Calculated properties

Calculations on Mo(CH2CHCHCH2) on the (110) surface of molybdenum precovered with 8.0 oxygen atoms per nm² (surface cell area 1.12 nm²) with rev-vdW-DF2 (remark: this method missed its lab check on clean surfaces; it binds differently on the clean surface) yield an adsorption energy penalty vs. the clean surface (positive = weaker binding) of 1.54 eV. With r2SCAN+rVV10//rev-vdW-DF2, we obtain for CH2 on Ir(111) in the presence of preadsorbed Cp (1.9 × 10¹⁴ cm⁻²) (surface cell area 1.61 nm²) (remark: the same calculation in rev-vdW-DF2 missed its lab check on clean surfaces; an adsorbed state may be short-lived; the layer has a lower arrangement that the search missed; the clean surface's cell may differ in width) an adsorption energy penalty vs. the clean surface (positive = weaker binding) of 0.09 eV. Calculations on AlI3/Al-terminated θ-CuAl2(001) with 2.2 acac nm⁻² preadsorbed (1.83 nm² cell, acac: acetylacetonate) with rev-vdW-DF2 (remark: this method missed its lab check on clean surfaces; the layer rearranges into a higher form than its reference, and a lower one may exist; an adsorbed state may be short-lived; the layer has a lower arrangement that the search missed; the clean surface's cell may differ in width) yield an adsorption energy penalty vs. the clean surface (positive = weaker binding) of 0.84 eV. Calculations on Ni(CH2CHCH2)2 on the Ni-terminated (100) surface of δ-Ni2Si (axes b < a < c) bearing 4.8 I atoms per nm² (surface cell area 1.05 nm²) with optB88-vdW//rev-vdW-DF2 (remark: the same calculation in rev-vdW-DF2 missed its lab check on clean surfaces; close to its periodic image, so may depend on the cell's size; it binds differently on the clean surface) yield an adsorption energy penalty vs. the clean surface (positive = weaker binding) of 1.72 eV. Calculations on an Al(CH3)2 adsorbate on Al-terminated RuAl(100) bearing 14.9 F atoms nm⁻² (surface cell area 1.07 nm²) with RPBE//rev-vdW-DF2 (remark: the same calculation in rev-vdW-DF2 missed its lab check on clean surfaces; the surface itself rearranges; it binds differently on the clean surface) yield an adsorption energy penalty vs. the clean surface (positive = weaker binding) of -1.79 eV. With r2SCAN+rVV10//rev-vdW-DF2, we obtain for CH3CH2I adsorbate on Ru(0001) predosed with 1.3 hfac per square nanometre (1.59 nm² cell, hfac: hexafluoroacetylacetonate) (remark: the same calculation in rev-vdW-DF2 missed its lab check on clean surfaces; the clean surface's cell may differ in width) an adsorption energy penalty vs. the clean surface (positive = weaker binding) of -0.27 eV. Calculations on SiH2CH3 on Ni/Si-terminated NiSi(111) with preadsorbed acac (1.9 nm⁻²) (1.54 nm² cell, acac: acetylacetonate) with rev-vdW-DF2 (remark: this method missed its lab check on clean surfaces; the clean surface's cell may differ in width) yield an adsorption energy penalty vs. the clean surface (positive = weaker binding) of 0.16 eV. Calculations on Ti(N(CH3)2)3Cp adsorbed on Si-terminated C54-TiSi2(111) precovered with 3.3 N(CH3)2 per nm² (surface cell area 1.82 nm²) with optB88-vdW//rev-vdW-DF2 (remark: the same calculation in rev-vdW-DF2 missed its lab check on clean surfaces; it binds differently on the clean surface) yield an adsorption energy penalty vs. the clean surface (positive = weaker binding) of 0.42 eV. Calculations on RhCl(CO)2 adsorbed on Rh(211) precovered with 7.5 NH per nm² (1.07 nm² cell) with r2SCAN+rVV10//rev-vdW-DF2 (remark: the same calculation in rev-vdW-DF2 missed its lab check on clean surfaces; the layer rearranges into a higher form than its reference, and a lower one may exist; an adsorbed state may be short-lived; it may split as it lands; the slab's lower magnetic state isn't used) yield an adsorption energy penalty vs. the clean surface (positive = weaker binding) of 1.31 eV. Calculations on SiH2I2 adsorbed on Si-terminated MnP-type RhSi(011) (axes b < a < c) precovered with 12.6 Si per nm² (1.58 nm² cell) with RPBE//rev-vdW-DF2 (remark: the same calculation in rev-vdW-DF2 missed its lab check on clean surfaces; an adsorbed state may be short-lived; it may split as it lands; the search may have missed a lower arrangement of the layer; it binds differently on the clean surface) yield an adsorption energy penalty vs. the clean surface (positive = weaker binding) of 0.01 eV. With rev-vdW-DF2, we obtain for SiCl4 adsorbed on Si-terminated CoSi2(111) precovered with 3.4 acac per nm² (1.49 nm² cell, acac: acetylacetonate) (remark: this method missed its lab check on clean surfaces; the surface itself rearranges; the layer rearranges into a lower form than its reference; the layer has a lower arrangement that the search missed; the clean surface's cell may differ in width) an adsorption energy penalty vs. the clean surface (positive = weaker binding) of 0.06 eV. With optB88-vdW//rev-vdW-DF2, we obtain for a SiH4 adsorbate on Si-terminated NbSi2(10-12) bearing 6.5 Br atoms nm⁻² (surface cell area 1.53 nm²) (remark: the same calculation in rev-vdW-DF2 missed its lab check on clean surfaces; the surface itself rearranges; an adsorbed state may be short-lived; it binds differently on the clean surface) an adsorption energy penalty vs. the clean surface (positive = weaker binding) of 0.41 eV. With optB88-vdW//rev-vdW-DF2, we obtain for SiH3 on Si-terminated tetragonal MoSi2(112) with 2.4 (CH3)3CN nm⁻² preadsorbed (surface cell area 1.65 nm²) (remark: the same calculation in rev-vdW-DF2 missed its lab check on clean surfaces; the clean surface's cell may differ in width) an adsorption energy penalty vs. the clean surface (positive = weaker binding) of 0.31 eV. With RPBE//rev-vdW-DF2, we obtain for SiH3N(CH3)2 adsorbed on the Si-terminated Mo3Si(110) surface precovered with 8.9 Si atoms/nm² (surface cell area 1.35 nm²) (remark: the same calculation in rev-vdW-DF2 missed its lab check on clean surfaces; it binds differently on the clean surface) an adsorption energy penalty vs. the clean surface (positive = weaker binding) of 1.33 eV. Calculations on HI adsorbed on an IrSi(011) slab (axes b < a < c), Si-terminated and precovered with 8.9 I per nm² (surface cell area 1.57 nm²) with r2SCAN+rVV10//rev-vdW-DF2 (remark: the same calculation in rev-vdW-DF2 missed its lab check on clean surfaces; an adsorbed state may be short-lived; it binds differently on the clean surface) yield an adsorption energy penalty vs. the clean surface (positive = weaker binding) of 0.12 eV. With RPBE//rev-vdW-DF2, we obtain for TaBr5 adsorbed on Si-terminated TaSi2(10-12) precovered with 6.5 CH3 per nm² (1.53 nm² cell) (remark: the same calculation in rev-vdW-DF2 missed its lab check on clean surfaces; the surface itself rearranges; an adsorbed state may be short-lived; the clean surface was searched harder than the layer; it binds differently on the clean surface) an adsorption energy penalty vs. the clean surface (positive = weaker binding) of 0.66 eV. Calculations on RhCl3 on Al/Rh-terminated RhAl(110) with 4.9 preadsorbed C2H5 per nm² (surface cell area 1.01 nm²) with optB88-vdW//rev-vdW-DF2 (remark: the same calculation in rev-vdW-DF2 missed its lab check on clean surfaces; an adsorbed state may be short-lived; it may split as it lands) yield an adsorption energy penalty vs. the clean surface (positive = weaker binding) of 1.30 eV. Calculations on SiCl4 adsorbed on Ru/Si-terminated CsCl-type RuSi(110) precovered with 16.5 Ru per nm² (surface cell area 0.97 nm²) with optB88-vdW//rev-vdW-DF2 (remark: the same calculation in rev-vdW-DF2 missed its lab check on clean surfaces; the program warned about an electronic state; it binds differently on the clean surface) yield an adsorption energy penalty vs. the clean surface (positive = weaker binding) of -0.24 eV. With RPBE//rev-vdW-DF2, we obtain for TiCl4 adsorbed on the CH3CH(CH2)CH3-precovered Al-terminated Al3Ti(110) surface (3.6 CH3CH(CH2)CH3/nm²) (surface cell area 1.4 nm²) (remark: the same calculation in rev-vdW-DF2 missed its lab check on clean surfaces; it binds differently on the clean surface) an adsorption energy penalty vs. the clean surface (positive = weaker binding) of 1.38 eV. Calculations on SiH3N(CH3)2 on Co/Si-terminated CoSi(100) with preadsorbed acac (2.6 nm⁻²) (1.56 nm² cell, acac: acetylacetonate) with RPBE//rev-vdW-DF2 (remark: the same calculation in rev-vdW-DF2 missed its lab check on clean surfaces; it may split as it lands; an adsorbed state may be short-lived; the clean surface's cell may differ in width; it binds differently on the clean surface) yield an adsorption energy penalty vs. the clean surface (positive = weaker binding) of 0.99 eV. With optB88-vdW//rev-vdW-DF2, we obtain for NiCp(NO) adsorbed on Si-terminated NiSi2(111) precovered with 5.2 I per nm² (1.15 nm² cell) (remark: the same calculation in rev-vdW-DF2 missed its lab check on clean surfaces; an adsorbed state may be short-lived; it binds differently on the clean surface) an adsorption energy penalty vs. the clean surface (positive = weaker binding) of 0.89 eV. With optB88-vdW//rev-vdW-DF2, we obtain for adsorbed Al(CH3)2 on IrAl(110) (mixed Al/Ir termination, Cl precoverage 7.8 nm⁻²) (surface cell area 1.02 nm²) (remark: the same calculation in rev-vdW-DF2 missed its lab check on clean surfaces; it binds differently on the clean surface) an adsorption energy penalty vs. the clean surface (positive = weaker binding) of 0.12 eV. Calculations on Sc(Me-amd)Cp2 adsorbed on Al/Sc-terminated Al3Sc(111) precovered with 3.4 C2H5 per nm² (2.03 nm² cell, Me-amd: N,N'-dimethylacetamidinate) with r2SCAN+rVV10//rev-vdW-DF2 (remark: the same calculation in rev-vdW-DF2 missed its lab check on clean surfaces; it binds differently on the clean surface) yield an adsorption energy penalty vs. the clean surface (positive = weaker binding) of 0.45 eV.